First-principles data

Compound  Symmetry  Case  Method  Average outward breathing displacement of the defect's nearest neighbours [angstrom]  Maximum displacement of a host atom from its unrelaxed position [angstrom]
ordered Ti2In0.5Al0.5C  P-6m2, no. 187  neutral titanium vacancy (site 2 of 2), 32-atom simulation cell  GGA-PBE  0.090  0.090